Computed values

[Ce(H2NSO3)(H2O)8]2+ in water, tricapped trigonal prismatic, doublet, ligand bound by 1 sulfuryl O; ligand, in any protonation state: sulfamate by B3LYP-D4/C-PCM with no outer waters -> Ce–O_sulfuryl distance 2.565 Å, min. Ce–water bond length 2.572 Å, length of the longest cerium–water bond 2.622 Å